We ran r2SCAN on InP [F-43m] (in tension along [211], other stresses relaxed) and found that its lateral strain ε_lat parallel to [01-1] at 15% axial extension is -3.4 %, its lateral strain ε_lat parallel to [01-1] at 17.5% axial extension is -3.6 %, its lateral strain ε_lat parallel to [01-1] at 20% axial extension is -3.7 %, its lateral strain ε_lat parallel to [01-1] at 21.2% axial extension is -3.7 % and its lateral strain ε_lat parallel to [01-1] at 22.5% axial extension is -3.4 %.
When TiN [Fm-3m, #225] (in tension along [221], other stresses relaxed) is calculated with r2SCAN, the lateral strain ε_lat normal to the plane containing the load axis and [1-10] at 1% longitudinal tensile strain is -0.2 %, the lateral strain ε_lat normal to the plane containing the load axis and [1-10] at 2.5% longitudinal tensile strain is -0.4 %, the lateral strain ε_lat normal to the plane containing the load axis and [1-10] at 5% longitudinal tensile strain is -0.9 %, the lateral strain ε_lat normal to the plane containing the load axis and [1-10] at 7.5% longitudinal tensile strain is -1.4 %, the lateral strain ε_lat normal to the plane containing the load axis and [1-10] at 10% longitudinal tensile strain is -1.9 % and the lateral strain ε_lat normal to the plane containing the load axis and [1-10] at 12.5% longitudinal tensile strain is -2.3 %.